formula; symmetry; case; theory; remark; E_f [eV]
La4NP2Bi; Cmcm, orthorhombic; neutral phosphorus vacancy defect, 32-atom cell, from the pure elements; r2SCAN meta-GGA; -; 3.85
Hf6FeGe2; P31m, trigonal; neutral nitrogen interstitial, 27-atom cell, from the pure elements; HSE06 hybrid DFT; doubtful: it includes the strain energy of another functional's geometry; -2.99
In7GaP7As; Pm, monoclinic; neutral indium vacancy defect (site 4 of 7), 32-atom cell, from the pure elements; r2SCAN meta-GGA; -; 4.06
In3Ga2P4As; Cm, monoclinic; neutral phosphorus vacancy defect (site 2 of 4), 30-atom cell, from the pure elements; AM05; doubtful: it includes the strain energy of another functional's geometry; 2.67
Mn2Cl2BrI; Cm, monoclinic; neutral manganese self-interstitial, 24-atom cell, from the pure elements; SOGGA; doubtful: it includes the strain energy of another functional's geometry; 2.84
VFe6Ir; P4/mmm, tetragonal; neutral iridium on the iron site (site 2 of 3), 32-atom cell, from the pure elements; PET-OMat-S (machine-learned potential); -; -0.13
ScSi2TaO8; I-4, tetragonal; neutral oxygen self-interstitial, 24-atom cell, from the pure elements; MACE-MPA-0 (machine-learned potential); -; 2.76
Pt5AgZn6; Cmmm; neutral Pt vacancy (site 3 of 3), 36-atom cell, from the pure elements; r2SCAN+SOC; doubtful: it includes the strain energy of another functional's geometry; 1.36
SrCuGaN; P4/nmm, tetragonal; neutral strontium vacancy defect, 32-atom cell, from the pure elements; DFT (PBEsol); -; 4.30
In4PAs3; R-3m; neutral As vacancy (site 2 of 2), 32-atom cell, from the pure elements; HSE06 hybrid DFT; doubtful: it includes the strain energy of another functional's geometry; -0.17
Ba2Ag3In4Ga; P-4m2, tetragonal; neutral barium vacancy defect, 30-atom cell, from the pure elements; DFT (PBEsol); doubtful: it relaxed to a cell whose proportions differ from the given one's by over 8%; 3.22
Ru2NiAl2; I4mm, tetragonal; neutral nickel on the aluminum site (14-fold site), 25-atom cell, from the pure elements; r2SCAN meta-GGA; -; 1.61
Mg3Y3CuZnGa; P3; neutral Y vacancy, 27-atom cell, from the pure elements; DFT (PBEsol); -; 2.92
TiWB2; Pmc21; neutral B interstitial, 32-atom cell, from the pure elements; HSE06 hybrid DFT; doubtful: it includes the strain energy of another functional's geometry; 3.81
Sn2GeSiO8; Imm2, orthorhombic; neutral fluorine interstitial, 36-atom cell, from the pure elements; HSE06 hybrid DFT; -; 1.80
WMoIrRh; Pmmm, orthorhombic; neutral iridium vacancy defect, 32-atom cell, from the pure elements; HSE06 hybrid DFT; doubtful: it includes the strain energy of another functional's geometry; 4.71